Calculated properties

orthorhombic CuNi2Ti (space group #59), r2SCAN structure, axes a < c < b by HSE06 -> mean Fermi velocity 5.83 ×10⁵ m/s
gallium arsenide (space group #216), ordered Al-for-Ga substitution (1 per 4 Ga sites), neutral Ga3AlAs4 cell of symmetry P-43m, in tension along [111], other stresses relaxed by r2SCAN -> strain energy (at 15% tensile strain) 174.5 meV/atom, strain energy (at 16.2% tensile strain) 197.7 meV/atom, strain energy (at 16.9% tensile strain) 209.2 meV/atom, strain energy (at 17.5% tensile strain) 220.3 meV/atom
F2 adsorbed on bare Ru(0001), coverage 0.99 per nm², reacted: split into 2 × F (on Ru), 1 F-F bond opened by rev-vdW-DF2 (remark: the same calculation in r2SCAN+rVV10 missed its lab check) -> reactive adsorption energy from the gas (negative if exothermic) -6.20 eV
H atom transfer from adsorbed Si3H8 to the Si-terminated C54-TiSi2(111) surface, leaving SiH3SiH2SiH2* by optB88-vdW//rev-vdW-DF2 (remark: the same calculation in rev-vdW-DF2 missed its lab check; it probably has a faster way to split) -> activation barrier from the adsorbed reactant 0.28 eV, energy of the transition state relative to the gas-phase reactant -0.43 eV
single adatom of Cu on Ta(110) with one quarter of its top-layer sites taken by In by PBEsol (remark: not checked against measurements; the added element's arrangement is assumed) -> hopping diffusion barrier in the easiest direction 0.773 eV
SiO2 on the basal planes of 4H-SiC, O atom (bonded to 2 Si at 1.61 Å with an angle of 160°; 3.1 Å from the defect's centre; 4.1 Å into the amorphous SiO2 from the interface at the Si face (0001) of 4H-SiC) at a C dangling bond (backed by three Si, a C adatom over a second-layer C) with added F (charge 0; 1.1 Å into the amorphous SiO2 from the interface at the Si face (0001) of 4H-SiC) in a stack by HSE06 ΔSCF (remark: atoms' shifts narrowly missed their lab check; one small model of the interface) -> core-level O 1s binding-energy shift (relative to the same atom without the defect) -0.23 eV
AbA/BaB/AcA/CbC/BcB-stacked 5-layer WSe2, sites lettered from the bottom, anions in capitals by HSE06-D3(BJ) on r2SCAN+rVV10 geometries (remark: not checked against measurements) -> electrostatic potential step (vacuum above minus below) -91.3 mV, out-of-plane 2D polarization (positive upward) -0.808 pC/m
Ge (Fd-3m) substitutionally doped with 1.4×10²¹ cm⁻³ In (3.12 at.%), periodic array of neutral dopants, at the undoped r2SCAN lattice, no spin-orbit coupling, conduction band edge taken at L by LAK on r2SCAN geometries (remark: not checked against measurements) -> number of free holes per dopant 1
SiH3Cl on Si-terminated NbSi2(10-12) by detailed balance with unit sticking on rev-vdW-DF2 (remark: this method missed its lab check on binding energies; some starts fell apart, so it may be short-lived) -> log10 of the desorption rate constant in s⁻¹ (200 °C) 6.2, log10 of the desorption rate constant in s⁻¹ (300 °C) 8.0, log10 of the desorption rate constant in s⁻¹ (400 °C) 9.2
an adlayer of MoCp on Si-terminated hexagonal MoSi2(10-11), 1.78 nm² cell by r2SCAN+rVV10//rev-vdW-DF2 (remark: not checked against measurements; the surface itself rearranges; at best metastable in rev-vdW-DF2; may be too high, as it was run without spin; may be far too high, as forms that rebuild the surface were set aside) -> mean formation energy per adsorbate (5.6 per nm², against Mo(s), CH4(g) and H2(g)) 6.49 eV
cubic cobalt disilicide (space group #225), Pt in solid solution, rich limits set by the pure elements or spontaneous vacancies, ignoring other compounds by PBEsol on r2SCAN geometries (remark: not checked against measurements) -> equilibrium activation energy of diffusion as an interstitial, from its most stable site (Co-rich) 3.13 eV, equilibrium activation energy of diffusion as an interstitial, from its most stable site (Si-rich) 4.12 eV
hydrogen-passivated silicon (001) 2×1 surface having SB steps without rebonded edge atoms, reaction Si2H6(g) + H* → Si2H5* + H2(g) (exchange with a surface group; the molecule's Si atom gives one of its own H atoms to the leaving group, and takes the surface's) at a surface Si atom at a step's edge, 4.73 nm² cell by ωB97M-V//r2SCAN+rVV10 with a CCSD(T) cluster correction (remark: not checked against measurements) -> activation barrier (from the adsorbed state) 2.29 eV, transition-state energy (relative to the separated reactants) 1.90 eV, reverse barrier (from the adsorbed products) 2.10 eV, overall barrier (largest rise from any state to a later one, desorption included) 2.29 eV